Simulation summary

According to HSE, ZnO (F-43m) (-2.4% uniaxial strain along [001]) has a calculated electronic band gap of 2.33 eV. Experiment gives unstrained ZnO (zinc blende, F-43m) a band gap of 3.27 eV.
According to HSE, intermetallic NbAlCo4 (F-43m, no. 216) has an electronic density of states near the Fermi level (within about 0.2 eV) of 0.134 states/eV per atom, a spin polarisation near the Fermi level of -26.77 % and a largest on-site spin moment of 1.973 μ_B.